DFT results

[vdW-DF2] trigonal N3 Nb2 Ta1 (P31m), on the lattice of TaW2N3: density of states within about 0.4 eV of the Fermi energy = 0.382 states/eV per atom
[DFT-LDA] rhombohedral Re4 S4 Se1 Te3 (R3m), +1% biaxial strain in the (0001) plane, other dimensions held: density of states within about 0.4 eV of the Fermi energy = 0.157 states/eV per atom, strain-induced change in total energy = 2.545 meV per atom, mean in-plane stress (negative in compression) = 2.104 GPa
[r2SCAN+D3(BJ)] hexagonal tantalum diselenide (P-6m2), -1% biaxial strain in the (0001) plane: density of states within about 0.4 eV of the Fermi energy = 0.624 states/eV per atom, strain-induced change in total energy = 3.136 meV per atom, mean in-plane stress (negative in compression) = -2.334 GPa
[r2SCAN meta-GGA] tetragonal Bi1 Hf2 Sb1 Ti2 (I4mm): density of states within about 0.4 eV of the Fermi energy = 0.653 states/eV per atom
[HSE06+D3(BJ)] monoclinic Ge5 P6 Sn1 (Cm), at 1.5 GPa: density of states within about 0.4 eV of the Fermi energy = 0.046 states/eV per atom
[DFT (PBEsol)] rhombohedral Ba1 Pd1 Si1 Zn1 (R3m): density of states within about 0.4 eV of the Fermi energy = 0.558 states/eV per atom, highest phonon frequency at q = 0 for the cell used in the calculation = 319.2 cm⁻¹
[MS-PBEl] monoclinic Ag1 Au3 Ba4 Sb4 (C2): density of states within about 0.4 eV of the Fermi energy = 0.216 states/eV per atom
[revTPSS] monoclinic Pb6 S5 (C2/m), +1% biaxial strain in the (001) plane: density of states within about 0.4 eV of the Fermi energy = 0.185 states/eV per atom